Computed values

V3Mn4Si [R-3m], Nb substituting for V (8-fold site), 1 in 12 by PBEsol → D(E) averaged from about 0.4 eV below to about 0.4 eV above E$_{F}$ 0.674 states/eV per atom, spin polarisation in the vicinity of the Fermi level -24.17 %, total spin magnetic moment of the cell 3.678 μ_B, maximum atom-resolved spin moment 0.540 μ_B
TaNb3As2P2 [C2] by vdW-DF3-opt2 → D(E) averaged from about 0.4 eV below to about 0.4 eV above E$_{F}$ 0.262 states/eV per atom
Zn$_{2}$Ir$_{3}$Fe [Cmmm, No. 65], neutral Zn-on-Fe antisite, 36-atom cell by r²SCAN → D(E) averaged from about 0.4 eV below to about 0.4 eV above E$_{F}$ 0.555 states/eV per atom, spin polarisation in the vicinity of the Fermi level 16.37 %, total spin magnetic moment of the cell 21.25 μ_B, maximum atom-resolved spin moment 3.372 μ_B
ScCu2Ag3 [Imm2] by MS2 → D(E) averaged from about 0.4 eV below to about 0.4 eV above E$_{F}$ 0.530 states/eV per atom
NbZrHfN$_{2}$ [R3m, No. 160], B on the N site (next to 3 Hf and 3 Zr), 7.14% B by r2SCAN+SOC → D(E) averaged from about 0.4 eV below to about 0.4 eV above E$_{F}$ 0.334 states/eV per atom
In$_{5}$CP$_{2}$N$_{2}$ [C2/m, No. 12] by LDA → D(E) averaged from about 0.4 eV below to about 0.4 eV above E$_{F}$ 0.427 states/eV per atom
AgAu$_{6}$Mg [P$\bar{6}$m2, No. 187], neutral interstitial H atom, 24-atom cell by r²SCAN → D(E) averaged from about 0.4 eV below to about 0.4 eV above E$_{F}$ 0.281 states/eV per atom
Y4SbAsSe2 [P2/m], Ga substituting for As, 1 in 4 by HSE06 → D(E) averaged from about 0.4 eV below to about 0.4 eV above E$_{F}$ 0.271 states/eV per atom
VLiRb$_{2}$F$_{6}$ [Fm$\bar{3}$m, No. 225], Ni on the vanadium site, 1 in 4 by MS-PBEl (remark: doubtful: the average over energy may be far from the value at the Fermi level itself, and can even change the other way) → D(E) averaged from about 0.4 eV below to about 0.4 eV above E$_{F}$ 0.219 states/eV per atom
La5Pd5Zn2 [C2/m] by HSEsol → D(E) averaged from about 0.4 eV below to about 0.4 eV above E$_{F}$ 0.517 states/eV per atom
B2 MnNi [Pm$\bar{3}$m, No. 221], Hf on the Ni site, 1 in 16 by r²SCAN → D(E) averaged from about 0.4 eV below to about 0.4 eV above E$_{F}$ 0.477 states/eV per atom, spin polarisation in the vicinity of the Fermi level -30.31 %, total spin magnetic moment of the cell 72.58 μ_B, maximum atom-resolved spin moment 3.840 μ_B
HfY$_{2}$P$_{3}$ [P$\bar{3}$m1, No. 164], neutral interstitial He atom, 24-atom cell by AM05 → D(E) averaged from about 0.4 eV below to about 0.4 eV above E$_{F}$ 0.252 states/eV per atom
Ru7Ir3 [P-6m2], Fe substituting for Ru (site 4 of 4), 14.3% Fe by PBEsol → D(E) averaged from about 0.4 eV below to about 0.4 eV above E$_{F}$ 0.952 states/eV per atom, spin polarisation in the vicinity of the Fermi level 4.63 %, total spin magnetic moment of the cell 1.366 μ_B, maximum atom-resolved spin moment 1.585 μ_B
Mg4GaSn3 [P4/mmm] by r²SCAN (remark: doubtful) → D(E) averaged from about 0.4 eV below to about 0.4 eV above E$_{F}$ 0.412 states/eV per atom
Au2Ag [Pnma], neutral Au-on-Ag antisite, 24-atom cell by mBEEF → D(E) averaged from about 0.4 eV below to about 0.4 eV above E$_{F}$ 0.257 states/eV per atom
Hf$_{4}$In$_{2}$ScN$_{7}$ [C2/m, No. 12], neutral vacancy on the In sublattice, 28-atom cell by PBEsol → D(E) averaged from about 0.4 eV below to about 0.4 eV above E$_{F}$ 0.207 states/eV per atom